Calculated properties

Task: estimate the PET-OMat-S+D3(BJ) (machine-learned potential) result for C24H18N6 (P-1) (-1.2% biaxial strain in the (010) plane) (remark: doubtful: it relaxed to a cell whose proportions differ from the given one's by over 8%).
Answer: strain energy Es 0.177 meV per atom and direction-averaged in-plane stress σip (positive for tension) -0.079 GPa

Task: estimate the PBEsol result for As7Lu2SbSc6 (Imm2) (+2% uniaxial strain along [010], other dimensions held).
Answer: strain energy Es 4.486 meV per atom and stress along the uniaxial loading direction (positive for tension) 3.515 GPa

Q: What does GFN1-xTB (tight binding) give for Ga6NP5 (P3m1) (+0.5% biaxial strain in the (0001) plane)?
A: The strain energy Es is 0.505 meV per atom and the direction-averaged in-plane stress σip (positive for tension) is 0.762 GPa.

Task: estimate the SevenNet-0 (machine-learned potential) result for Mn6S4SeTe (Cm) (+1% uniaxial strain along [001]) (remark: not the ground state).
Answer: strain energy Es 0.333 meV per atom and stress along the uniaxial loading direction (positive for tension) 0.442 GPa

Q: What does PBEsol give for CoFe5MnNi (Immm) (+3% biaxial strain in the (001) plane) (remark: doubtful)?
A: The strain energy Es is 14.02 meV per atom.

Task: estimate the MACE-MPA-0 (machine-learned potential) result for MnFe2MgN (P4/mmm) (-1% biaxial strain in the (001) plane).
Answer: strain energy Es 2.447 meV per atom and direction-averaged in-plane stress σip (positive for tension) -3.549 GPa

Q: What does MACE-MPA-0 (machine-learned potential) give for Co2Ge3Ni5Si (P3m1) (+5.4% shear strain between [1-100] and [11-20])?
A: The strain energy Es is 5.213 meV per atom and the shear stress is 2.540 GPa.

Task: estimate the PET-MAD-S 1.6 (machine-learned potential) result for Cd2SSe3Sn (Cm) (+1.2% uniaxial strain along [001]).
Answer: strain energy Es 0.516 meV per atom and stress along the uniaxial loading direction (positive for tension) 0.460 GPa